PBEsol predicts that Hg4PbSeTe4 (R3m) has a volume of 35.4 A^3/atom.